{"compound": "Hf3Ti2N5", "space_group": "I4/mmm", "system": "(001) surface, 11.0 Å film", "method": "r2SCAN meta-GGA", "surface energy γ [J/m^2]": 1.32}
{"compound": "Ag₂SnTe₃", "space_group": "Fdd2, no. 43", "system": "(010) face, 6.8 Å film", "method": "r2SCAN meta-GGA", "remark": "doubtful: it includes the strain energy of another functional's geometry", "surface energy γ [J/m^2]": 0.30}
{"compound": "Pt₅Al", "space_group": "P4/mmm, no. 123", "system": "(101) face, 10.8 Å film", "method": "MACE-MPA-0 (machine-learned potential)", "surface energy γ [J/m^2]": 1.75}
{"compound": "Pt3In8Ga", "space_group": "Pm-3m", "system": "(111) surface, 11.1 Å film", "method": "rev-vdW-DF2", "remark": "doubtful: it includes the strain energy of another functional's geometry", "surface energy γ [J/m^2]": 0.76}
{"compound": "YScSb₂", "space_group": "Pmmn, no. 59", "system": "(100) face, 8.4 Å film", "method": "r²SCAN+rVV10", "surface energy γ [J/m^2]": 1.27}
{"compound": "GaVO₄ (gallium orthovanadate)", "space_group": "Cmcm, no. 63", "system": "(110) face, 4.6 Å film", "method": "HSE06 hybrid DFT", "surface energy γ [J/m^2]": 0.73}
{"compound": "Pb₅Sn₂Se₇", "space_group": "C2/m, no. 12", "system": "(010) face, 13.4 Å film", "method": "GGA-PBEsol", "surface energy γ [J/m^2]": 0.33}
{"compound": "Hf₃IrAl₃Si₂", "space_group": "P6̄2m, no. 189", "system": "(101̄0) face, 17.0 Å film", "method": "r²SCAN+D3(BJ)", "surface energy γ [J/m^2]": 1.92}
{"compound": "beta-PtO2", "space_group": "Pnnm", "system": "(100) surface, 13.4 Å film", "method": "r²SCAN+D3(BJ)", "surface energy γ [J/m^2]": 2.23}
{"compound": "Al (aluminium)", "space_group": "P4₁32, no. 213", "system": "(001) face, 10.4 Å film", "measured": "Al (fcc, Fm-3m): mean surface energy 1.1 J/m²", "method": "CHGNet 0.3.0 (machine-learned potential)", "surface energy γ [J/m^2]": 0.49}
{"compound": "Ru4RhNi", "space_group": "P3m1", "system": "(11-20) surface, 8.0 Å film", "method": "HSE06 hybrid DFT", "remark": "doubtful: it includes the strain energy of another functional's geometry", "surface energy γ [J/m^2]": 3.28}
{"compound": "V7W6", "space_group": "R-3m", "system": "(10-11) surface, 4.2 Å film", "method": "SG4", "remark": "doubtful: it includes the strain energy of another functional's geometry", "surface energy γ [J/m^2]": 3.37}
{"compound": "WCrFeAl", "space_group": "F4̄3m, no. 216", "system": "(110) face, 4.1 Å film", "method": "PBEsol+SOC", "surface energy γ [J/m^2]": 2.60}
{"compound": "La₄AuBr₅", "space_group": "C2/m, no. 12", "system": "(010) face, 6.1 Å film", "method": "HSE06 hybrid DFT", "remark": "doubtful: it includes the strain energy of another functional's geometry", "surface energy γ [J/m^2]": 0.50}
{"compound": "Sr₃PdSn₃Bi₂", "space_group": "P6̄2m, no. 189", "system": "(101̄0) face, 7.1 Å film", "method": "WC", "remark": "doubtful: it includes the strain energy of another functional's geometry", "surface energy γ [J/m^2]": 0.51}
{"compound": "Y2ScIn3Se6", "space_group": "C2/m", "system": "(010) surface, 6.0 Å film", "method": "PET-OMat-S (machine-learned potential)", "surface energy γ [J/m^2]": 0.62}
{"compound": "Rb2CdF2Cl2", "space_group": "I4/mmm", "system": "(100) surface, 11.4 Å film", "method": "r²SCAN+D3(BJ)-ATM", "surface energy γ [J/m^2]": 0.38}
{"compound": "Ag₃Al₅", "space_group": "P4/mmm, no. 123", "system": "(110) face, 10.1 Å film", "method": "PET-OMat-S (machine-learned potential)", "surface energy γ [J/m^2]": 0.87}
{"compound": "Ba₂AuCu", "space_group": "R3m, no. 160", "system": "(112̄0) face, 6.8 Å film", "method": "r²SCAN+D4", "surface energy γ [J/m^2]": 0.58}
{"compound": "Ca₃Ni₄In₄", "space_group": "I4̄3m, no. 217", "system": "(001) face, 3.8 Å film", "method": "DFT-LDA", "remark": "doubtful: it includes the strain energy of another functional's geometry", "surface energy γ [J/m^2]": 1.32}
{"compound": "Ru₄Rh₃", "space_group": "P6₃/m, no. 176", "system": "(0001) face, 6.4 Å film", "method": "r2SCAN meta-GGA", "surface energy γ [J/m^2]": 2.63}
{"compound": "NbMo₂", "space_group": "I4/mmm, no. 139", "system": "(001) face, 9.5 Å film", "method": "r²SCAN+SOC", "surface energy γ [J/m^2]": 3.96}
{"compound": "NiAl₂", "space_group": "Immm, no. 71", "system": "(100) face, 6.2 Å film", "method": "r2SCAN meta-GGA", "remark": "doubtful: it includes the strain energy of another functional's geometry", "surface energy γ [J/m^2]": 1.67}
{"compound": "RbSb₂", "space_group": "C2/m, no. 12", "system": "(110) face, 8.0 Å film", "method": "GGA-PBEsol", "surface energy γ [J/m^2]": 0.32}
{"compound": "SrMn₂C₂", "space_group": "I4/mmm, no. 139", "system": "(100) face, 5.3 Å film", "method": "r2SCAN meta-GGA", "remark": "doubtful", "surface energy γ [J/m^2]": 1.79}
{"compound": "Sc₅MnCu₄", "space_group": "P4/mmm, no. 123", "system": "(110) face, 4.5 Å film", "method": "r2SCAN meta-GGA", "surface energy γ [J/m^2]": 1.26}
{"compound": "MgYAlGe2", "space_group": "P3m1", "system": "(11-20) surface, 6.4 Å film", "method": "PET-OMat-S (machine-learned potential)", "surface energy γ [J/m^2]": 0.95}
{"compound": "ZrAu2Ga", "space_group": "Fm-3m", "system": "(110) surface, 9.3 Å film", "method": "GAM", "surface energy γ [J/m^2]": 1.00}
{"compound": "AlSb (aluminium antimonide)", "space_group": "P4₂/mnm, no. 136", "system": "(110) face, 13.3 Å film", "method": "HSE06 hybrid DFT", "surface energy γ [J/m^2]": 0.65}
{"compound": "MgPb2S2Se", "space_group": "P3m1", "system": "(11-20) surface, 6.1 Å film", "method": "GGA-PBEsol", "surface energy γ [J/m^2]": 0.59}
{"compound": "CoNi₂Sn₄", "space_group": "C2/m, no. 12", "system": "(110) face, 11.3 Å film", "method": "HSE06 hybrid DFT", "remark": "doubtful: it includes the strain energy of another functional's geometry", "surface energy γ [J/m^2]": 1.28}
{"compound": "Ba₃AuAg₃", "space_group": "C2/m, no. 12", "system": "(001) face, 15.9 Å film", "method": "r2SCAN meta-GGA", "surface energy γ [J/m^2]": 0.48}